According to BEEF-vdW on rev-vdW-DF2 geometries, an ordered monolayer of the carboxylic acid C8H8O2 (R-COOH → RCOO* + ½ H2, R = benzyl) on clean RuAl(110) surface (remark: this kind of calculation missed its lab check; r2SCAN+rVV10's magnetism here may be an artefact; at one density or more, a ring has leant over, and binds through its carbons) has a more stable of the coverages 3.19 and 3.99 by energy per molecule of 3.99 molecules/nm².

At the r2SCAN+rVV10 on rev-vdW-DF2 geometries level, an ordered monolayer of the carboxylic acid C7H6O2 (R-COOH → RCOO* + H*, R = phenyl, H* on a surface anion) on clean RuO₂(110) surface (remark: this kind of calculation missed its lab check; r2SCAN+rVV10's magnetism here may be an artefact; at one density or more, not every molecule is bonded to the surface; at one density or more, protons moved, so the layer isn't quite the equation's product; at one density or more, without spin, though the layer may be magnetic) shows a most stable coverage by energy per molecule (among 2.55, 3.4 and 5.1) of 2.55 molecules/nm².

At the optB88-vdW on rev-vdW-DF2 geometries level, an ordered monolayer of the carboxylic acid C13H26O2 (R-COOH → RCOO* + ½ H2, R = dodecyl) on clean TiC(100) surface (remark: this kind of calculation missed its lab check) shows a most stable coverage by energy per molecule (among 3.57, 4.29 and 5.36) of 4.29 molecules/nm².

According to rev-vdW-DF2, an ordered monolayer of the thiol C11H25NS (R-SH → RS* + H*, R = 11-aminoundecyl, H* on a surface anion) on clean (-111) surface of monoclinic ZrO₂ (remark: this kind of calculation missed its lab check; at one density or more, protons moved, so the layer isn't quite the equation's product) has a more stable of the coverages 2.25 and 4.51 by energy per molecule of 2.25 molecules/nm².

At the rev-vdW-DF2 level, an ordered monolayer of C6H6O (R-OH → RO* + H*, R = phenyl, H* on a surface anion) on clean MgO(100) surface (remark: this kind of calculation missed its lab check; at one density or more, protons moved, so the layer isn't quite the equation's product) shows a most stable coverage by energy per molecule (among 3.25, 3.79 and 4.55) of 3.25 molecules/nm².

At the optB88-vdW on rev-vdW-DF2 geometries level, an ordered monolayer of the carboxylic acid C3H6O2 (R-COOH → RCOO* + ½ H2, R = ethyl) on pristine Ir(111) (remark: this kind of calculation missed its lab check) shows a most stable coverage by energy per molecule (among 3.93, 4.49 and 5.24) of 4.49 molecules/nm².

At the rev-vdW-DF2 level, an ordered monolayer of the phosphonic acid C12H27O3P (R-PO(OH)2 → RPO3H* + ½ H2, R = dodecyl) on clean NiAl(110) surface (remark: this kind of calculation missed its lab check) shows a more stable of the coverages 3.46 and 4.33 by energy per molecule of 4.33 molecules/nm².

According to BEEF-vdW on rev-vdW-DF2 geometries, an ordered monolayer of the phosphonic acid C10H6F17O3P (R-PO(OH)2 → RPO3H* + H*, R = 1H,1H,2H,2H-perfluorodecyl, H* on a surface anion) on bare (010) facet of the β polymorph of Ga₂O₃ (remark: this kind of calculation missed its lab check; at one density or more, protons moved, so the layer isn't quite the equation's product; at one density or more, includes a rearrangement of the surface) has a more stable of the coverages 1.46 and 2.91 by energy per molecule of 1.46 molecules/nm².